Calculated properties

r²SCAN + spin-orbit coupling gives KY2AgS4 (Cmcm) an energy separation of the spin-split valence bands of 0.00 meV, a coefficient α of the SOC-induced valence-band spin splitting of 0.00 eV Å, a conduction band spin-splitting energy of 0.00 meV and a spin-splitting coefficient α for conduction electrons of 0.00 eV Å.